Computed values

compound, space group, system, theory, result
Ni2SnAs, Pmmn, -, r2SCAN, formation energy per atom -0.3 eV atom⁻¹
LiTlHPO3, C2, -, r2SCAN+rVV10, band gap pressure coefficient -59.6 meV/GPa; computed dE_g/d ln V 1.66 eV; computed change in the smallest direct energy gap per unit volumetric strain 0.78 eV; bulk modulus (K) 27.9 GPa
BaNbO2N, P4mm, -, r2SCAN, me* 0.58 m_0
Sr2Zn3AlGe4, P-4m2, -, r2SCAN, C11 94.2 GPa; C12 62.1 GPa; C13 33.6 GPa; C33 131 GPa; C44 50.2 GPa; C66 31.5 GPa
Ni2Zn3, P4/mmm, -, r2SCAN, n(Ni 3d) per atom summed over filled states 9.1; DOS-weighted average of E − EF over occupied Ni 3d states -1.82 eV; n(Zn 3d) per atom summed over filled states 10; DOS-weighted average of E − EF over occupied Zn 3d states -7.62 eV
VCoRuIr, Pmmm, -, r2SCAN, C44 221 GPa; C55 205 GPa; C66 204 GPa
Ti2CuGa, P4/mmm, -, r2SCAN, Im ε_inter at ħω = 3 eV 14; Im ε_inter at ħω = 5 eV 11
Y2Ni3IrGe4, P-4m2, 193Ir Mössbauer parameters, r2SCAN, δ(Ir) relative to metallic Ir -0.04 mm/s
La2Ir3PtGe4, P-4m2, -, r2SCAN, mean La Bader volume 20.3 Å3; mean Ir Bader volume 22.4 Å3; mean Pt Bader volume 21.6 Å3; mean Ge Bader volume 14.9 Å3
Cr2Ni3Pt3, Pmmm, -, r2SCAN, Cr 3d projected DOS at the Fermi level (states/eV per Cr atom) 1.10; Ni 3d projected DOS at the Fermi level (states/eV per Ni atom) 1.57; Pt 5d projected DOS at the Fermi level (states/eV per Pt atom) 0.58
CaYAuIn, P4mm, -, r2SCAN, bulk modulus B0 56 GPa
Ra2ScO3Cl, P4/nmm, -, r2SCAN, mean Ra Bader volume 27.2 Å3; mean Sc Bader volume 9.1 Å3; mean O Bader volume 15.4 Å3; mean Cl Bader volume 30.2 Å3
TlBe2NpCl8, R-3, -, r2SCAN+U, thallium electric field gradient (Vzz) 4.52 ×10²¹ V/m²; EFG asymmetry parameter η at the Tl site 0.00; beryllium electric field gradient (Vzz) -0.37 ×10²¹ V/m²; EFG asymmetry parameter η at the Be site 0.00; Be quadrupolar coupling constant CQ (absolute value) 0.477 MHz; highest nuclear quadrupole resonance frequency of beryllium 0.238 MHz
Mg2Ga6Sn, Imm2, -, r2SCAN, DOS at EF with SOC 0.32 per eV per atom
AcZnAsO, P4/nmm, -, r2SCAN, in-plane (ab) electron effective mass 0.17 m_0; conduction-band effective mass along c 1.6 m_0
Ga2Sn2Bi, P4/mbm, -, r2SCAN+rVV10, unscreened plasma energy of the conduction electrons 7.13 eV; minimum Drude plasma frequency over polarization directions 6.36 eV; lowest plasmon excitation energy 13.55 eV; plasmonic quality factor −ε1/ε2 at 633 nm 1.8; solar absorptance of an opaque sample 14 %; luminous transmittance T_lum for a 10 nm thin film 12 %
Ti8FeCo2, C2/m, -, r2SCAN, n(Ti 3d) per atom summed over filled states 3.0; DOS-weighted average of E − EF over occupied Ti 3d states -1.75 eV; n(Fe 3d) per atom summed over filled states 7.0; DOS-weighted average of E − EF over occupied Fe 3d states -1.99 eV; n(Co 3d) per atom summed over filled states 7.9; DOS-weighted average of E − EF over occupied Co 3d states -2.23 eV
Cs2BaCo2O6, C2/m, -, r2SCAN+U, formation energy per atom -1.5 eV atom⁻¹
Ba2Au3InSb4, P-4m2, -, r2SCAN+rVV10, n(Ba 5p) per atom summed over filled states 6.0; DOS-weighted average of E − EF over occupied Ba 5p states -14.27 eV; n(Au 5d) per atom summed over filled states 9.7; DOS-weighted average of E − EF over occupied Au 5d states -4.93 eV; n(In 5s) per atom summed over filled states 1.4; DOS-weighted average of E − EF over occupied In 5s states -5.70 eV
ScHf5P6, C2/m, -, r2SCAN, Im ε_inter at ħω = 0.5 eV 36; Im ε_inter at ħω = 0.75 eV 14; Im ε_inter at ħω = 1 eV 9.8; Im ε_inter at ħω = 1.25 eV 7.4; Im ε_inter at ħω = 1.5 eV 5.9; Im ε_inter at ħω = 2 eV 7.3
Sr2BiH, P4/nmm, -, r2SCAN+rVV10, n(Bi 6s) per atom summed over filled states 1.8; centre of gravity of the occupied Bi 6s states with respect to the top of the valence band -9.70 eV; n(Bi 6p) per atom summed over filled states 4.9; centre of gravity of the occupied Bi 6p states with respect to the top of the valence band -1.10 eV; n(H 1s) per atom summed over filled states 1.7; centre of gravity of the occupied H 1s states with respect to the top of the valence band -3.89 eV
Pd2PtCu4, Immm, -, r2SCAN, average volume per atom 14 Å3/atom
Hf2TiCu, P4/mmm, -, r2SCAN, hafnium electric field gradient (Vzz) -2.08 ×10²¹ V/m²; EFG asymmetry parameter η at the Hf site 0.00; Hf quadrupolar coupling constant CQ (absolute value) 170 MHz; highest nuclear quadrupole resonance frequency of hafnium 36.3 MHz; titanium electric field gradient (Vzz) -0.62 ×10²¹ V/m²; EFG asymmetry parameter η at the Ti site 0.00
Mg2NiCu4Zn, P4/mmm, -, r2SCAN, Cu quadrupolar coupling constant CQ (absolute value) 11.5 MHz; highest nuclear quadrupole resonance frequency of copper 5.78 MHz; zinc electric field gradient (Vzz) -1.06 ×10²¹ V/m²; EFG asymmetry parameter η at the Zn site 0.00; Zn quadrupolar coupling constant CQ (absolute value) 3.13 MHz; highest nuclear quadrupole resonance frequency of zinc 0.940 MHz
Rb4LiF6, Cc, -, r2SCAN, average volume per atom 21 Å3/atom
C19H15ClN2O, P-1, -, r2SCAN+rVV10, mean Bader charge on carbon atoms 0.10 e; mean Bader charge on hydrogen atoms 0.15 e; mean Bader charge on oxygen atoms -1.23 e; mean Bader charge on nitrogen atoms -1.31 e; mean Bader charge on chlorine atoms -0.27 e
C7H14NNaO9P2, P-1, -, r2SCAN+rVV10, average volume per atom 9 Å3/atom
BaAu5, P6/mmm, -, r2SCAN, unscreened plasma energy of the conduction electrons 5.60 eV; minimum Drude plasma frequency over polarization directions 4.50 eV; lowest plasmon excitation energy 9.68 eV; plasmonic quality factor −ε1/ε2 at 633 nm 0.47; solar absorptance of an opaque sample 36 %; luminous transmittance T_lum for a 10 nm thin film 46 %
La2AuGa3, Pmm2, -, r2SCAN, Im ε_inter at ħω = 0.5 eV 56; Im ε_inter at ħω = 0.75 eV 44; Im ε_inter at ħω = 1 eV 31; Im ε_inter at ħω = 1.25 eV 26; Im ε_inter at ħω = 1.5 eV 14; Im ε_inter at ħω = 2 eV 13
La3BiTe2, Immm, -, r2SCAN+rVV10, avg. Im ε_inter for λ from 800 to 2500 nm 1.5
CaCu3Ga2Sb2O12, Pn-3, -, r2SCAN shifted to the HSE06 gap, direct absorption onset at α = 10 μm⁻¹ 4.37 eV; direct absorption coefficient at 589 nm 0.00 per μm; ideal solar cell efficiency for a 0.5 μm thick absorber with direct absorption only 0.5 %
La5ZnGa4, P4/mmm, -, r2SCAN, "Re(ε) at 633 nm -2.5; optical dielectric constant (imaginary part, 633 nm) 24"